Formula & Symmetry & Functional & Result \\
\hline
rhombohedral Os2Be7Si2B & R3m & phonons alone in PBEsol, at 300 K & 300 K mean free path of conduction electrons 6.2 nm \\
YNi2P2 & I4/mmm & DFT (PBEsol) & bulk resistivity at room temperature 16.0 micro-ohm cm \\